Simulation summary

At the LDA level, Bi2In2Te3S3 (Pm) shows an energy of mixing from BiInS3 and BiInTe3 in the R3m structure of 41.24 meV/atom.